| Formula | System | Functional | Remark | Bader charge of the molecule [e] | Bond length in the molecule [Å] | Largest displacement of an atom of the glass [Å] | Strain energy of the glass [eV] |
|---|---|---|---|---|---|---|---|
| amorphous SiO2 of ordinary density, built by bond switching | one HCl molecule, at one cell's lowest site, centred 3.1 Å from the nearest atom of the undisturbed glass, closest contact H to O 1.89 Å, at rest | r2SCAN+rVV10 | the glass is a bond-switching model | 0.00 | 1.295 | 0.08 | 0.05 |